VTi₂ZrSi₄ (#25), at 4 GPa
functional: r²SCAN
volume: 15 Å³/atom

ordered SnSSe₀.₅Te₀.₅ (#156)
functional: PBE+D3(BJ)
volume: 25 Å³/atom